Compound, Symmetry, Method, net spin moment [Bohr magnetons per atom]
L12 Fe3Pd, Pm-3m, r²SCAN, 2.31
monoclinic Cu2SnO5, C2/c, r2SCAN+rVV10, 0.00